Computed values

- α-cristobalite SiO2(101) surface with 4.9 single silanols/nm², etch step (*O)2HfF2 + HF(g) + H2O(g) → (*O)HfF3 + *OH + H2O(g) (HF breaking the Hf-O back bond, with H2O as the proton's relay; once the site has reacted with 1 HF; Hf in place of the reacting Si atom; the site also has a dative bond to *OH), lateral cell size: 1.63 nm²: r²SCAN+rVV10 (remark: not checked against measurements) E(slab with both reactants co-adsorbed) − E(slab) − ΣE(isolated molecules) -1.71 eV, E(separated products) − E(separated reactants) -0.65 eV, reaction energy ΔE_r (free reactants to adsorbed products, desorption excluded) -1.20 eV, desorption energy E_des of the volatile product 0.55 eV